Simulation summary

We ran PET-OMAD-S (machine-learned potential) on LuYSbTe in C2/m, No. 12 and found that its energy of formation is -1.16 eV/atom.
We ran HSE06 on Sr3Ba3P3ICl2 in Cm, No. 8 and found that its calculated smallest direct gap is 2.193 eV.
We ran HSE06 on GaInLi2O4 in I-4, No. 82 (remark: without LO-TO splitting) and found that its top optical phonon is 675 cm-1.
We ran DD-RSH-CAM+SOC on Ag2La2Sr2Se3S3 in Cm, No. 8 and found that its calculated band gap is 2.41 eV.
When Al3PAs2 in I-4m2, No. 119 (+2% biaxial (001) strain at constant perpendicular cell length) is calculated with LDA, the calculated band gap is 1.36 eV.
We ran WC on Ge2STe in Cm, No. 8 (-1% biaxial strain parallel to (001)) and found that its volume is 22.5 Å³/atom.
When ZnSc3N in P6_3/m, No. 176 is calculated with PBEsol, the volume is 16.9 Å³/atom.
When Hf3CN2 in Immm is calculated with HSE06, the calculated band gap is 0.00 eV.
We ran r2SCAN on ZnRhCuTa in I-4m2, No. 119 and found that its energy of formation is -0.22 eV/atom.
When Sr2AgAu3Al6 in P-6m2 is calculated with r2SCAN, the density of states within about 0.4 eV of the Fermi level is 0.301 states/eV per atom, the highest zone-centre vibration of the computed cell is 361.4 cm⁻¹ and the energy of mixing from SrAg2Al3 and SrAu2Al3 in the P6/mmm structure is -1.414 meV/atom.
Measurements on ZrBaO3 (Pm-3m) find a = 4.19 Å and a density of 6.26 g/cm³ (cubic, theoretical density). We ran r2SCAN on cubic ZrBaO3 and found that its lattice constant a is 4.205 Å, its density is 6.176 g/cm³, its mean distance to the nearest neighbour is 2.277 Å and its mean distance from Zr to its 6 nearest neighbours is 2.103 Å.
We ran HSE06 on PtSn2S6 in C2/m, No. 12 and found that its calculated band gap is 1.58 eV.